Computed values

Formula, Symmetry, Theory, Th-site Vzz [×10²¹ V/m²], Electric field gradient asymmetry η at the thorium nucleus, Th quadrupolar coupling constant CQ (absolute value) [MHz], Highest zero-field quadrupole resonance frequency of the Th nuclei [MHz]
Cs₂ThTe₃, C2/m, r2SCAN+rVV10, -2.18, 0.48, 164, 47.2